| compound | space group | system | functional | remark | result |
|---|---|---|---|---|---|
| gaseous CHClBr⁻ | - | singlet, anion of: bromochloromethyl radical | ωB97X-D3(BJ) | - | q_Hirshfeld(C) -0.35 e; q_Hirshfeld(H) -0.02 e; q_Hirshfeld(Cl) -0.29 e; q_Hirshfeld(Br) -0.34 e |
| two-atom system of uncharged Nb and Lu in free space | - | b = 0 trajectory on the lowest electronic state found, as a function of relative translational energy | scalar-relativistic MP2 | not checked against measurements; less sure, as one determinant describes the pair poorly; far from CCSD(T), as second order isn't enough | r_min at 3 eV 1.736 Å |
| gas-phase reaction LaCl2(NiPr2) → LaCl2 + NiPr2 | - | - | PBE0-D3(BJ) | - | La-N bond distance to the departing ligand in the reactant complex 2.221 Å; summed Wiberg-Mayer bond order to the departing ligand 1.04; relaxed force constant of the cleaved bond, before cleavage 200 N/m; Σq_Bader over the atoms of the leaving ligand, reactant state -0.57 e; unrelaxed electronic dissociation energy 386 kJ mol⁻¹ |
| reduced-density amorphous InGaZnO₄ (ρ = 5.24 g cm⁻³) | - | O atom (bonded to 1 In and 2 Ga at 1.79 to 2.26 Å), melt-quench model no. 3, without defects | r²SCAN with semicore states | such values missed their lab check; a learned potential made the glass | ¹⁷O quadrupole coupling constant (C_Q) -5.42 MHz |
| amorphous 2:1:2 indium-gallium-zinc oxide | - | O atom (neighbours Zn at 2.05 Å (which has 4 O), Zn at 2.06 Å (4 O), In at 2.13 Å (5 O), In at 2.38 Å (5 O); 2.29 Å from the defect) at an O vacancy holding one H (charge +1; as H on metal; the missing O was bonded to 3 In and 1 Ga; nearest metals Ga at 1.8 Å, In at 2.4 Å, In at 2.5 Å, In at 2.5 Å and Ga at 3.6 Å) | HSE06 ΔSCF on r²SCAN geometries | not checked against measurements; a learned potential made the glass; without the cell's charged background, about 0.2 eV higher per unit of positive charge | core-electron binding energy shift ΔCEBE of O 1s from the O mean in the defect-free film 0.02 eV |
| gas-phase reaction SnF2(OH)2 → SnF(OH)2 + F | - | - | a collision-limit estimate on ωB97M(2)//PBE0-D3(BJ) | not checked against measurements | log10 k∞ (s⁻¹), upper bound, 200 °C -34.0; log10 k∞ (s⁻¹), upper bound, 300 °C -25.1; log10 k∞ (s⁻¹), upper bound, 400 °C -18.8 |
| two-atom system of uncharged Li and Ni in free space | - | lowest state found, referenced to the free atoms | scalar-relativistic MP2 | not checked against measurements | interaction potential at an internuclear distance of 0.07 Å 10358.7 eV; interaction potential at an internuclear distance of 0.1 Å 6078.1 eV; interaction potential at an internuclear distance of 0.125 Å 4254.1 eV; interaction potential at an internuclear distance of 0.15 Å 3117.7 eV; interaction potential at an internuclear distance of 0.2 Å 1803.3 eV; interaction potential at an internuclear distance of 0.25 Å 1107.3 eV |
| O-vacancy defect in a-In-Ga-Zn-O of metal composition In:Ga:Zn = 3:1:1 (atomic) | - | 31 sites able to capture electrons sampled, EF − E_CBM = 0 | HISS | a learned potential made the glass; not checked against measurements | percentage of sites favoring the 0 charge state energetically 58 %; percentage of sites favoring the +2 charge state energetically 42 % |
| gaseous IrO2F | - | name: fluorodioxoiridium | PBE0-D3(BJ)//ωB97X-D3(BJ) | not checked against measurements | adiabatic ionization energy 10.78 eV; EA_vert 2.36 eV; electron affinity (adiabatic) 2.67 eV; vertical photodetachment energy of the anion 2.94 eV |
| gas-phase reaction between HfI₄ and CH₃ yielding HfI₃ and CH₃I by abstraction | - | - | PBE0-D3(BJ)//ωB97X-D3(BJ) | the same calculation in ωB97M-V missed its lab check on transition metals' reaction enthalpies; strong spin-orbit coupling is left out | ΔHr(T = 298 K) 114.9 kJ mol⁻¹ |
| gas-phase dissociative ionization e⁻ + ZnEtCl → ZnEt⁺ + Cl + 2 e⁻ | - | - | B2GP-PLYP-D3(BJ)//ωB97X-D3(BJ) | not checked against measurements | thermochemical reaction threshold ΔE(0 K) 11.50 eV |
| titanium-doped wurtzite Al₀.₆₇Sc₀.₃₃N (6.25% of the cation sites) with 2.08% compensating cation vacancies | - | cell relaxed to zero stress, single Al₂₈Sc₁₆Ti₃N₄₈ SQS, all units switched together via the layered hexagonal phase | DFT-LDA | the same calculation in r2SCAN+rVV10 missed its lab check; real films switch at far lower fields | ideal coercive field from the steepest point of the switching energy profile, forward 3.5 MV/cm; intrinsic coercive field for backward switching, from the steepest slope of the energy path 2.5 MV/cm |
| rhodium aluminide | Pm3̄m | isolated 3.13 nm thick (100) slab, 21-atomic-layer slab with two Al-terminated surfaces | r²SCAN | this method missed its lab check on elements' work functions; magnetic here, unlike the bulk, perhaps spuriously | electron work function 4.04 eV |
| surface reaction CH₃CH(ads) + O(ads) → CH₂CH(ads) + OH(ads) on Ir(111) | - | - | r²SCAN+rVV10//rev-vdW-DF2 | not checked against measurements | ΔEr (each adsorbed species calculated separately) -0.09 eV |
| amorphous SiO₂ surface with an OH density of 4.1 nm⁻² | - | etch step (*O)2SiF2 + HF(g) + H2O(g) → (*O)SiF3 + *OH + H2O(g) (HF breaking the Si-O back bond, with H2O as the proton's relay; once the site has reacted with 1 HF), 1.45 nm² cell, Si site starting with 1.57 and 1.58 Å bonds to F and 1.59 and 1.61 Å bonds to O | r²SCAN+rVV10 | this method missed its lab check on barriers; one patch of a glass that a learned potential made; one site of one small amorphous model; the surface is metastable, as it has a lower form | activation energy Ea, referenced to the adsorbed state 0.49 eV; apparent activation barrier relative to the separated reactants -0.93 eV; Ea,rev (from the adsorbed products) 0.27 eV; largest cumulative energy rise from any state to a later one on the reaction and desorption pathway 0.76 eV |
| reaction Al(Me-amd)(CH3)* → Al(CH3)* + Me-amd* on Ru(0001) | - | Me-amd: N,N'-dimethylacetamidinate | optB88-vdW//rev-vdW-DF2 | this method puts whole depositions too far uphill | ΔEr (each adsorbed species calculated separately) 0.15 eV |